{"compound": "Ag4Zn2TiGeSe8", "space_group": "C2", "method": "PBEsol", "excess enthalpy over a mechanical mixture of I-4 Ag2ZnGeSe4 and I-4 Ag2ZnTiSe4 [meV per atom]": -1.551}